Computed values

formula	symmetry	system	method	remark	E$_f$ [eV]
Ti$_4$Ir$_3$	P$\bar{1}$, No. 2	neutral iridium vacancy defect (Vac$_{\mathrm{Ir}}$) (site 2 of 3), supercell of 28 atoms, under titanium-rich conditions	HSE06 hybrid DFT	doubtful: it includes the strain energy of another functional's geometry	0.32
Ga$_5$Al$_3$N$_4$P$_4$	R3m, No. 160	neutral gallium-on-aluminum antisite (Ga$_{\mathrm{Al}}$) (next to 3 N and 1 P), 48-atom supercell, referenced to the pure elements	r2SCAN meta-GGA	-	1.16
Ga2Al3N5	R3m	neutral N vacancy (site 3 of 5), 40-atom cell, from the pure elements	r2SCAN meta-GGA	-	4.21
BaHfAs$_2$	R$\bar{3}$m, No. 166	neutral arsenic vacancy defect (Vac$_{\mathrm{As}}$), 28-atom supercell, referenced to the pure elements	r2SCAN+SOC	doubtful: it includes the strain energy of another functional's geometry	3.21